Ge2SiC in P3m1, Sb substituting for Ge (3-fold site), 1 in 18 by PBEsol => a-axis lattice constant 3.573 angstrom, unit-cell parameter c 5.981 angstrom, average nearest-neighbor distance at the 3-coordinate dopant site 2.452 angstrom, per-atom volume change ΔV/V_0 2.228 %
Cu2ScGaO4 in P-3m1, neutral Ga interstitial, 32-atom cell, from the pure elements by PET-OMat-S (machine-learned potential) => ΔE_f 2.36 eV
(010) orthorhombic ordered Hf₀.₅Zr₀.₅O₂ surface in No. 59, thickness t = 5.4 Å by PBE => mean nearest-neighbour (NN) spacing 2.060 angstrom, geometric slab thickness excluding atomic radii 3.966 angstrom, closest atom–atom distance 2.022 angstrom
TaSiC2 in P3m1, (11-20) surface, 9.7 Å film by LDA (remark: doubtful: it includes the strain energy of another functional's geometry) => E_surf 2.31 J m⁻²
tetragonal GeSi₁₁ in No. 115, Va_Ge×, calculated in a cell of 48 atoms by r2SCAN (remark: doubtful) => total spin magnetic moment of the cell 0.497 μB, maximum spin magnetic moment on a single atom 0.034 μB
monoclinic MoCrSiGe in No. 4 by PBEsol => magnetic moment 0.36 μB/atom
WSeTe, sheet by HSEsol (remark: doubtful) => electron affinity χ 3.02 eV
(100) tetragonal Al₂NP surface in No. 115, thickness t = 5.3 Å by PBE => electron affinity χ 4.41 eV